{"compound": "Y5Mg2H8", "space_group": "I4/mmm", "method": "r2SCAN", "volume [Å³/atom]": 14.7}
{"compound": "BaGaCl5", "space_group": "P4/nbm", "method": "PBE", "volume [Å³/atom]": 32.7}